Calculated properties

According to DFT (r2SCAN), an In atom (bonded to 5 O at 2.10 to 2.30 Å) in amorphous In-Ga oxide (In:Ga = 1:1) (defect-free, quenched sample 5) (remark: such values missed their lab check, which had only other elements; a learned potential made the glass) has a C_Q(¹¹⁵In) of 152 MHz and an electric-field-gradient (EFG) asymmetry η of 0.68.
At the rev-vdW-DF2 level, adsorbed CH2NH on Al-terminated Ni2Al3(10-11) (remark: this method missed its lab check on binding energies) shows a ΔG_ads (harmonic approximation, 200 °C, 10 Pa) of -1.28 eV, a ΔG_ads (harmonic approximation, 300 °C, 10 Pa) of -1.01 eV and a ΔG_ads (harmonic approximation, 400 °C, 10 Pa) of -0.74 eV.
At the RPBE//r²SCAN+rVV10 level, the etch reaction PdCl2(s) + 2 NMe3(g) → PdCl2(NMe3)2(g) of bulk crystalline PdCl2 [Pnnm] (remark: only r2SCAN+rVV10 has a lab check's verdict) shows an overall energy of reaction per atom etched of -0.72 eV.
According to rev-vdW-DF2, the band of the scissor of NH2 bonded to Hf and Si (2 modes per cell) at the reacting site after the step N-H* + N-HfCl3* → (N)2HfCl2* + HCl (earlier: HfCl4 binds at N-H and loses Cl as HCl) on β-Si3N4(0001) functionalized with NH2 at 6.0/nm² and NH at 6.0/nm² (1.5 nm² cell) (remark: such values missed their lab check in r2SCAN+rVV10; the product may have lower forms) has an intensity-weighted band center in the harmonic approximation of 1511 cm-1.
According to r²SCAN+rVV10 on rescaled r²SCAN geometries, N at an interstitial site in CoSi [P213, No. 198] (under 1 bar of N2, if no compound forms) (remark: not checked against measurements) has a log10 of the nitrogen solubility (atoms per host atom) at 100 °C of -42.9, a log10 of the nitrogen solubility (atoms per host atom) at 400 °C of -25.8 and a log10 of the nitrogen solubility (atoms per host atom) at 800 °C of -17.8.
At the r²SCAN+rVV10//rev-vdW-DF2 level, the reaction NH3* → NH2* + H* on Rh(111) precovered with 1.3 hfac per nm² (1.57 nm² cell, hfac: hexafluoroacetylacetonate) (remark: the same calculation in rev-vdW-DF2 missed its lab check on clean surfaces' barriers; any barrier to entering the layer is left out; the slab's lower magnetic state isn't used) shows an apparent activation barrier, referenced to the gas-phase reactant of -0.02 eV.
At the r²SCAN on r²SCAN+rVV10 geometries level, the reaction Si-O + HBr → Si-Br + H-O of one molecule with one Si-O bond in a-SiO2 (normal density, bond-switching model) (at one 1.6 Å bond picked as typical, with the attacked Si bonded to 4 O, and the leaving O to 2 Si at an angle of 155° to the bond) (remark: not checked against measurements; the glass is a bond-switching model) shows an energy of the pre-reaction complex relative to the gas-phase molecule and the bare glass of 0.78 eV.
According to PBEsol ΔSCF on r²SCAN+rVV10 geometries, a C atom (in C5HF6O2; bonded to H and 2 C) of reacted hexafluoroacetylacetone (enol) (split into C5HF6O2 (on In) and H (on O)) on hydroxylated bixbyite In2O3(111), with 3.4 bridging OH per nm² (coverage 0.56 per nm²) (remark: its lab check passed, but had no case like this; other products may be lower) has a binding energy Eb of the carbon 1s level with respect to the vacuum level of the surface without adsorbates (calibrated to one measured line) of 289.33 eV.
At the rev-vdW-DF2 level, an ordered monolayer of the thiol C6H6S (R-SH → RS* + ½ H2, R = phenyl) on adsorbate-free Ti(0001) surface (3.85 molecules per nm², 2 per cell) (remark: not checked against measurements; r2SCAN+rVV10's magnetism here may be an artefact) shows a bare-surface work function Φ0 of 4.58 eV.
At the B3LYP-D4/C-PCM level, the first transition state in the aqueous cleavage of the Si-N bond of Si(OH)3-NHSi(OH)3 (a cluster model of silicon nitride) by water (helped by NH3) (3 further explicit waters, etchant at 1 mol/L, associative path; at this point: Si-O forms and H transfer) shows a d(Si–N) for the bond to the leaving group of 1.729 Å, a modulus of the imaginary frequency ωi of 292 cm-1, a length of the forming Si–O bond of 2.129 Å and an angle between the forming bond and the leaving-group bond of 83 degrees.
According to harmonic transition-state theory on optB88-vdW//rev-vdW-DF2, Ru(CH2CHCHCH2)(CO)3* dissociation to Ru(CH2CHCHCH)(CO)3* + H* on CO/Ru(0001) with 7.5 CO species/nm² (1.59 nm² cell) (remark: the same calculation in rev-vdW-DF2 missed its lab check on clean surfaces' barriers; may be too fast, as any rise to the separated fragments isn't counted) has a base-10 logarithm of the forward reaction rate constant in s⁻¹ at 200 °C of 4.8, a base-10 logarithm of the forward reaction rate constant in s⁻¹ at 300 °C of 6.3, a base-10 logarithm of the forward reaction rate constant in s⁻¹ at 400 °C of 7.4 and a log10 of the unblocked reaction probability per gas-surface encounter at 300 °C (no blocking by the layer) of 0.0.
At the r²SCAN with HSE06 band edges + a polaron self-interaction correction level, In on the Al site in rhombohedral LaAlO3 [R-3c, No. 167] (remark: r2SCAN misplaces the host's 4f levels; the host's gap may be too narrow) shows a (+/0) CTL above the VBM of 0.55 eV and a (+/0) CTL below the CBM of 4.77 eV.
At the ωB97M-V/SMD//B3LYP-D4 level, the second intermediate in the aqueous cleavage of the Si-O bond of Si(OSiH3)2F-OSiH3 (a cluster model of SiO2) by NH2OH (by its O) (3 further explicit waters, etchant at 1 mol/L, associative path; at this point: adduct) shows a Wiberg bond index (WBI) for the Si-O bond to the departing group of 0.37, an intrinsic atomic orbital partial charge on the central silicon atom of 1.91 e and a q_IAO(leaving O) of -0.85 e.
According to r²SCAN+rVV10, an unsupported 8-cation-layer (011) slab cleaved from ferroelectric o-Hf0.5Zr0.5O2 (Pca21) (polar axis c, Hf and Zr in alternate planes, at +1.5% biaxial strain, bare) (remark: this method missed its lab check; it may have no barrier to the lower form; only metastable) has an interlayer relaxation between cation layers 1 and 2 relative to the bulk (numbered from the positive polar surface) of -2.8 %, an interlayer relaxation between cation layers 2 and 3 relative to the bulk (numbered from the positive polar surface) of -1.1 %, an interlayer relaxation between cation layers 3 and 4 relative to the bulk (numbered from the positive polar surface) of -0.8 %, an interlayer relaxation between cation layers 4 and 5 relative to the bulk (numbered from the positive polar surface) of 5.1 %, an interlayer relaxation between cation layers 5 and 6 relative to the bulk (numbered from the positive polar surface) of -5.6 % and an interlayer relaxation between cation layers 6 and 7 relative to the bulk (numbered from the positive polar surface) of 12.1 %.
According to G0W0@ωB97X-D3(BJ)//ωB97X-D3(BJ), gaseous RhO2 (name: rhodium dioxide) (remark: not checked against measurements) has an ionisation energy of occupied level 1, counted from the highest, degenerate levels grouped of 9.9 eV, an ionisation energy of occupied level 2, counted from the highest, degenerate levels grouped of 11.5 eV, an ionisation energy of occupied level 3, counted from the highest, degenerate levels grouped of 11.8 eV, an ionisation energy of occupied level 4, counted from the highest, degenerate levels grouped of 12.2 eV, an ionisation energy of occupied level 5, counted from the highest, degenerate levels grouped of 12.7 eV and an ionisation energy of occupied level 6, counted from the highest, degenerate levels grouped of 13.0 eV.
According to ωB97X-D3(BJ), gaseous MgCp(NHtBu)⁺ (doublet, cation of: (tert-butylamido)(cyclopentadienyl)magnesium) has a charge on the Mg atom from Hirshfeld population analysis (HPA) of 0.62 e, a Hirshfeld charge on the Cp ligand of -0.07 e, a Hirshfeld charge on the t-butylamido ligand of 0.45 e, a Hirshfeld spin density on Mg of 0.03, a cyclopentadienyl ligand spin population from Hirshfeld analysis of 0.01 and a NHtBu Hirshfeld spin population of 0.96.